nickel(II) metavanadate (NiV2O6) (C2/m) was studied in LC-ωPBE, where its net moment equals 0.22 μB per atom. ordered Sc0.5In0.5N (P3m1) (-4.5% uniaxial strain parallel to [1-100]) was studied in PET-OMat-S (machine-learned potential), where its energy relative to the unstrained cell equals 13.56 meV/atom and its uniaxial stress, positive in tension equals -5.966 GPa. LaYGeMoO8 (I-4) was studied in GGA-PBEsol, where its static permittivity equals 17.1. NiPt2Ti (I4/mmm) was studied in HSE, where its computed band gap equals 0.00 eV. TiSi3C4 (Pmm2) was studied in r²SCAN+D3(BJ)-ATM (remark: without LO-TO splitting), where its top optical phonon equals 851 cm⁻¹. Within HSE, InPd (P6/mmm) is found to have a density of states within about 0.2 eV of the Fermi level of 0.377 states/eV per atom and an energy relative to the P213 structure of 54.38 meV/atom. InGaAl4P2As4 (Cm) (+3% biaxial strain in the (100) plane) was studied in GGA-PBEsol, where its volume equals 23.7 Å³ per atom. stannite-type ZnCu2GeTe4 (+1.5% uniaxial strain parallel to [100]) was studied in SG4 (remark: without LO-TO splitting), where its top optical phonon equals 222 cm⁻¹.